Calculated properties

Q: What does HSE06 on r2SCAN geometries give for an O atom (bonded to 2 In and 2 Zn; 2.70 Å from the defect) at interstitial H (charge -1; as H on metal; nearest metals Zn at 1.6 Å, Zn at 1.7 Å, In at 3.1 Å, In at 3.4 Å and Zn at 3.4 Å) in amorphous phase of In-Ga-Zn-O with 5:1:6 cation stoichiometry (remark: such values missed their lab check; a learned potential made the glass; usually not the lowest form at this charge; includes a lasting rearrangement of the glass)?
A: The ¹⁷O quadrupole coupling constant (C_Q) is 4.81 MHz.

Q: What does CCSD(T)//ωB97X-D3(BJ) give for the gas-phase ligand exchange RhCl3 + SiH2Cl2 → RhHCl2 + SiHCl3 (remark: not checked against measurements; DFT didn't confirm the whole path; a ground state's spin is unsure; part of the path wasn't followed, so the barrier may be higher; its basis overbinds saddles with such heavy atoms, so the barrier is probably too low)?
A: The ΔH‡ (298 K, triplet path, relative to separated reactants) is -35.4 kJ/mol.